According to r²SCAN+rVV10, one He atom in vitreous CaMgSi2O6 (remark: not checked against measurements; a learned potential made the glass) has a solution energy at the most stable site (relative to the free gas, negative if bound, median of 5 cells) of 0.04 eV and a median solution energy over 5 cells with zero-point correction (most favourable site in each, relative to the free gas, negative if bound) of 0.08 eV.